DFT-r2SCAN run on In4P2AsSb (space group P-4m2) finished: elastic Debye temperature θ_D = 256.5 K
PET-OMat-S (machine-learned potential) run on Ca₂CoNi₂ (space group C2/m, monoclinic) (remark: not the ground state) finished: elastic Debye temperature θ_D = 329.1 K
DFT-PBEsol run on HgZn5Te6 (space group P3m1) finished: elastic Debye temperature θ_D = 202.4 K
DFT-PBEsol run on B₂Al₂NAs₃ (space group C2, monoclinic) finished: elastic Debye temperature θ_D = 546.3 K